First-principles data

* TlSbTe$_{2}$ (thallium antimony telluride) in R-3m, (11-20) surface, 4.5 Å film: PBE surface energy γ 0.1 J m-2
* CuPt-ordered InAlP2 in R3m, (11-20) surface, 8.0 Å film: LDA (remark: doubtful: it includes the strain energy of another functional's geometry) surface energy γ 0.9 J m-2
* WCoCuAl(110) slab in P4mm, 3.9 Å film: LDA (remark: doubtful: it includes the strain energy of another functional's geometry) surface energy γ 2.4 J m-2
* β-tin silicon(110) slab in I4$_{1}$/amd, 10.2 Å film: SCC-DFTB (tight binding) surface energy γ 1.1 J m-2; vs experiment: Si (Fd-3m): surface energy = 1.81 J/m² (single crystal, (110) face, double cantilever beam)
* AlB2-type vanadium diboride(11-20) slab, 7.5 Å film: PBEsol (remark: doubtful: it includes the strain energy of another functional's geometry) surface energy γ 3.5 J m-2
* Ta$_{6}$Mo(001) slab in C2/m, 21.7 Å film: PBEsol surface energy γ 3.1 J m-2
* In$_{3}$PAs$_{2}$(11-20) slab in P3m1, 8.6 Å film: PET-OMat-S (machine-learned potential) surface energy γ 0.5 J m-2
* AuAg in R-3m, (11-20) surface, 7.3 Å film: revPBE (remark: doubtful: it includes the strain energy of another functional's geometry) surface energy γ 0.7 J m-2
* VWCN(11-20) slab in R3m, 9.1 Å film: PET-MAD-S 1.6 (machine-learned potential) surface energy γ 2.4 J m-2
* ordered Sc$_{0.6}$In$_{0.4}$N(010) slab in Immm, 9.1 Å film: PBEsol surface energy γ 1.1 J m-2
* FeCo$_{3}$B$_{2}$(110) slab in Fmm2, 3.6 Å film: PBE surface energy γ 2.5 J m-2
* CaHCl (calcium hydride chloride) in P6$_{3}$/mmc, (11-20) surface, 7.7 Å film: PET-MAD-S 1.6 (machine-learned potential) surface energy γ 0.6 J m-2
* NbP (niobium phosphide) in P-6m2, (11-20) surface, 8.3 Å film: PET-MAD-S 1.6 (machine-learned potential) surface energy γ 2.5 J m-2
* RuNiSi2 in P21, (100) surface, 13.7 Å film: PBEsol surface energy γ 2.8 J m-2
* V2Mn in P-3m1, (0001) surface, 7.8 Å film: LDA (remark: doubtful: it includes the strain energy of another functional's geometry) surface energy γ 3.2 J m-2
* BaCdAsF(100) slab in P4/nmm, 6.6 Å film: PET-MAD-S 1.6 (machine-learned potential) surface energy γ 0.7 J m-2